Calculations on Ru adatom on freestanding perfect graphene, biaxially stretched by 2% with rev-vdW-DF2 on r²SCAN+rVV10 geometries (remark: not checked against measurements; the saddle is unconfirmed; assumes that the spin changes freely) yield an energy barrier for passing through the monolayer from the landing site of 7.00 eV.
Calculations on single Sn atom on freestanding monolayer 1H-MoSe₂ with one Mo and three adjacent Se atoms removed from the upper face with RPBE on r²SCAN+rVV10 geometries (remark: not checked against measurements; the top is a crossing of two electronic states; assumes that the spin changes freely; leaving the opening costs more) yield an Ea for penetration of the sheet from above, from the landing site of 0.34 eV and a crossing barrier from the lower face to the upper face, with the landed adatom as initial state of 0.41 eV.
With HSE06+rVV10 on r²SCAN+rVV10 geometries, we obtain for one Sn adatom on freestanding monolayer h-BN with a ring vacancy of six atoms whose 6 edge atoms each bear one H (remark: not checked against measurements; assumes that the spin changes freely) an energy barrier for passing through the monolayer from the landing site of 1.13 eV.
Calculations on one Cr atom on free-standing graphene with a four-atom hole (one C and its three neighbours) with r²SCAN+rVV10 (remark: not checked against measurements; the atom falls into the opening, which then holds it; leaving the opening costs more) yield an energy barrier for passing through the monolayer from the landing site of 0.00 eV.
With rev-vdW-DF2 on r²SCAN+rVV10 geometries, we obtain for one Si atom on free-standing monolayer h-BN with a single N vacancy (the relaxed defect's two sides differ, and one is called the upper) (remark: r2SCAN+rVV10 missed the one such barrier measured; only between two bound sites, not for getting free; leaving the opening costs more; partly strain, at r2SCAN+rVV10's lattice constant) a barrier to pass through the sheet from where it lands (from above) of 2.74 eV and a barrier to pass through the sheet from where it lands (from below) of 2.73 eV.
With RPBE on r²SCAN+rVV10 geometries, we obtain for one bismuth atom on an unsupported, defect-free monolayer of 1T-SnS₂ (remark: not checked against measurements) an energy barrier for passing through the monolayer from the landing site of 2.68 eV and a penetration barrier through the sheet from the most stable site of 3.25 eV.
Calculations on Na single atom on free-standing 1H-phase MoS₂ monolayer with one Nb dopant occupying one Mo site with RPBE on r²SCAN+rVV10 geometries (remark: not checked against measurements) yield an energy barrier for passing through the monolayer from the landing site of 9.63 eV.
Calculations on one K adatom on free-standing monolayer 1H-MoS₂ with three vacant S columns around one ring with RPBE on r²SCAN+rVV10 geometries (remark: not checked against measurements) yield an energy barrier for passing through the monolayer from the landing site of 5.90 eV.